{"formula": "hydroxylated α-Al2O3(0001), with 15.3 bridging OH per nm²", "case": "reaction O-H* + O-Ta(OH)4* → (O)2Ta(OH)3* + H2O (condensation; following O-H* + TaCl5 → O-TaCl4* + HCl and then O-TaCl4* + H2O → O-TaCl3(OH)* + HCl and then O-TaCl3(OH)* + H2O → O-TaCl2(OH)2* + HCl and then O-TaCl2(OH)2* + H2O → O-TaCl(OH)3* + HCl and then O-TaCl(OH)3* + H2O → O-Ta(OH)4* + HCl; the grafted Ta is bonded to one O and two OH of the surface), 1.37 nm² cell", "xc": "r2SCAN+rVV10", "TS bond length of the new H-O bond [Å]": 1.14, "TS bond length of the scissile O-H bond [Å]": 1.29, "TS bond length of the scissile Ta-O bond [Å]": 2.20, "saddle-point imaginary-mode frequency (lower bound) [cm-1]": 467}